{"formula": "tetragonal InGaSb2(112) [zincblende (110)]/tetragonal CdZnTe2(112) [zincblende (110)] heterostructure, lattice match 2", "xc": "r²SCAN+rVV10 with HSE06 band edges", "remark": "not checked against measurements", "valence band lineup (film measured from the substrate) [eV]": 0.78, "conduction band lineup (film measured from the substrate) [eV]": -0.64}
{"formula": "Re(0001) on In2O3(110) (bixbyite structure)", "xc": "r²SCAN+rVV10 with HSE06 band edges", "n-type barrier height [eV]": -0.21}
{"formula": "cubic CoSi(111)/cubic Rb2PbCl6(111) junction", "xc": "r²SCAN+rVV10", "remark": "this method failed a lab check: work of separation", "interface separation energy [J/m^2]": 1.67}
{"formula": "amorphous HfSiO4 with a crystalline ZrN metal gate, interfacial oxygen 2 nm⁻²", "xc": "r²SCAN", "remark": "a learned potential made the glass", "electrode work function (WF) after interface cleavage [eV]": 4.295, "work of separation with slabs frozen at the interface geometry [J/m^2]": 2.615}